Calculated properties

Task: estimate the HSE06//r2SCAN+rVV10 result for silicon (100) surface, initially bare with p(2×2) buckled dimers, after adsorption of 6.8 × 10¹⁴ HCl molecules/cm² (lateral cell area of 1.18 nm²) (remark: a rebuilt layer, which a real surface needn't reach; r2SCAN+rVV10 missed its lab check on level shifts).
Answer: highest occupied level of the slab's upper half (relative to vacuum) -6.33 eV and lowest unoccupied level of the slab's upper half (relative to vacuum) -4.26 eV